Computed values

## a free-standing (001) film of 3 cation layers cut from polar orthorhombic (Pca21) ZrO2, polar axis c, bare
HSE06 on r2SCAN+rVV10 geometries results
remark: not checked against measurements; it may have no barrier to the lower form; only metastable
vacuum level of the positively polarized surface relative to the negatively polarized surface: -2.45 eV